Task: estimate the DFT (r2SCAN) result for an O atom (bonded to 1 In, 1 Ga and 1 Zn; 3.56 Å from the defect) at interstitial H (charge -1; as H on metal; nearest metals Ga at 1.6 Å, In at 2.6 Å, Zn at 2.7 Å, In at 3.4 Å and Ga at 3.6 Å) in amorphous InGaZnO4 of low density (4.75 g/cm³) (remark: not checked against measurements; a learned potential made the glass; usually not the lowest form at this charge; without the cell's charged background, about 0.2 eV higher per unit of positive charge; with the core hole its sign may differ).
Answer: initial-state O 1s binding-energy shift (relative to its element's mean in the defect-free film) 0.02 eV and initial-state O 1s binding-energy shift (relative to the same atom without the defect) 0.14 eV